crystal, space group, system, method, result
Pt2AgIn, P4/mmm, -, DFT (PBEsol), E_f -0.2 eV atom⁻¹
Ca2In2S5, -, "two-dimensional crystal, bilayer, parallel stacking, S above subsurface S", HSE06+D3, cell length a 4.008 Å; average distance from each atom to its closest neighbor 2.544 Å; vertical height h between the lowest and highest atoms 29.48 Å; vertical separation of the two layer centers 16.33 Å
Cs2PdSb2, No. 63, -, DFT (PBEsol), mean atomic volume 38 Å^3/atom
AlMgPt, No. 194, -, BEEF-vdW, E_f -0.8 eV atom⁻¹